Simulation summary

[LDA] ZnAlBTe4 in I-4: frequency of the lowest Γ-point optical mode (negative values denote imaginary frequencies) = 66.09 cm⁻¹
[HSE06] Co2AuSn2 in P3m1, at 3 GPa (remark: doubtful): frequency of the lowest Γ-point optical mode (negative values denote imaginary frequencies) = -70.75 cm⁻¹
[PET-OMAD-S (machine-learned potential)] Ta4Au in Fmmm, orthorhombic, (010) plane strained biaxially by -3%, remaining dimensions unchanged: frequency of the lowest Γ-point optical mode (negative values denote imaginary frequencies) = 36.12 cm⁻¹
[PET-MAD-S 1.6 (machine-learned potential)] Zr3RhZn3Ge2 in P-62m, hexagonal: frequency of the lowest Γ-point optical mode (negative values denote imaginary frequencies) = 114.4 cm⁻¹
[PBEsol] Be2ZnCdSe4 in I-4: frequency of the lowest Γ-point optical mode (negative values denote imaginary frequencies) = 68.53 cm⁻¹
[PBEsol] Ba2Zn4AlGaPb2 in Amm2, orthorhombic: frequency of the lowest Γ-point optical mode (negative values denote imaginary frequencies) = 15.17 cm⁻¹
[PBEsol] MoSi4C5 in P3m1: frequency of the lowest Γ-point optical mode (negative values denote imaginary frequencies) = 79.89 cm⁻¹
[PBEsol] NaCl-type SrO, -0.8% isotropic strain within the (001) plane: frequency of the lowest Γ-point optical mode (negative values denote imaginary frequencies) = 191.2 cm⁻¹, orientationally averaged electronic relative permittivity ε_r,∞ = 3.892, isotropically averaged refractive index n(λ → ∞) = 1.973, n_e − n_o = -0.003 [measured: unstrained SrO (Fm-3m): refractive index = 1.87 (at 589.3 nm, 293 K); unstrained SrO (rock-salt, Fm-3m): electronic permittivity = 3.2]
[HSE06] Ru2CoAl3 in Cmmm, orthorhombic: frequency of the lowest Γ-point optical mode (negative values denote imaginary frequencies) = 141.0 cm⁻¹
[PBEsol] HgSbAs in P3m1, trigonal: frequency of the lowest Γ-point optical mode (negative values denote imaginary frequencies) = 70.60 cm⁻¹
[LDA] TiCoSi in P4/nmm, tetragonal, under 5 GPa: frequency of the lowest Γ-point optical mode (negative values denote imaginary frequencies) = 176.9 cm⁻¹
[HSE06] AgCu4Sn in F-43m, cubic: frequency of the lowest Γ-point optical mode (negative values denote imaginary frequencies) = 63.80 cm⁻¹